## zirconium tantalum aluminum carbide ZrTa₂AlC₂ (P6₃mc, no. 186)
HISS results
calculated bandgap: 0.0 eV

## Cu₄Zn₂SiGeSe₅S₃ (P1, no. 1)
TM results
electron band mass: 0.14 m_e